DFT results

We ran r²SCAN on the (102) face of CaGe2Ni2 (I4/mmm) (no spin) and found that its vacuum work function is 3.6 eV.

When the (21-30) surface of WFe2 (P63/mmc) is calculated with r²SCAN, the vacuum work function is 4.3 eV.

When the (111) face of L12 Al3Sc (Pm-3m) is calculated with r²SCAN, the vacuum work function is 4.4 eV.

When the (0001) face of AlFe2Y (R-3m) is calculated with r²SCAN, the vacuum work function is 3.1 eV.